[r²SCAN+rVV10] CsTe4 (P21/c): bulk modulus = 18 GPa
[r2SCAN] Ba2O (P4/nmm): magnetic moment per atom = 0.00 μ_B/atom
[the study of a defect (r²SCAN+rVV10, against HSE06's band edges)] SnI4 (P21/c), substitutional Te impurity at the I site: defect formation energy E_f (EF at midgap, most favorable chemical potentials) = 1.18 eV
[r2SCAN] La2IrZn3 (Cm), (20-1) surface: adsorption energy of the undissociated CH4 molecule with the r²SCAN meta-GGA = -0.15 eV
[r2SCAN] SrRh6As4 (P-6m2): shear modulus = 67 GPa, elastic modulus (E) = 178 GPa
[r2SCAN] TiTaMo (C2/m), (010) surface: surface energy γ = 2.51 J/m²
[r2SCAN] Y2Te3 (Fddd), (001) surface: surface energy γ = 0.40 J/m²
[r²SCAN+rVV10, harmonic] RbNaHg4 (P6/mmm): softest optical mode frequency at the Γ point (r2SCAN, negative for an unstable mode) = 27 cm-1, r2SCAN maximum zone-center phonon frequency without the nonanalytic correction = 132 cm-1, r2SCAN frequency of the softest cell-doubling mode (imaginary shown as negative) = 10 cm-1, r²SCAN minimum phonon frequency (negative if imaginary, otherwise set to 0) = 0 cm-1, highest lattice vibrational frequency from the r2SCAN meta-GGA = 138 cm-1, mean vibrational frequency from the r²SCAN functional = 68 cm-1
[the study of adsorption in HSE06+D4 (starting from r²SCAN's structures)] Zr6Sn2O(101) slab (P4/mnc): energy of adsorption of hydrogen from D4-corrected HSE06 = -1.43 eV
[r2SCAN] Li3Zn3Ge6O16 (P21): average volume per atom = 10.1 Å^3/atom
[r²SCAN+rVV10] CuCdVO4 (Cmcm): formation energy per atom = -1.82 eV/atom
[r²SCAN+rVV10] Tl3GeTe3 (P-1), neutral vacant Tl site, Tl-rich: defect formation energy = 1.10 eV
[HSE06] BaCaV4N8 (P-31m): theoretical direct band gap = 2.38 eV
[r²SCAN+rVV10] Cu2Al2Se3S (C2): density = 4.56 g/cm³, E_hull (compound itself excluded from the hull) = 4 meV per atom, E_coh = 4.15 eV/atom
[r2SCAN] PrB3O6 (C2/c): formation energy per atom = -2.95 eV/atom
[r²SCAN+rVV10] Nd3Au3Bi4 (I-43d): formation energy per atom = -0.86 eV/atom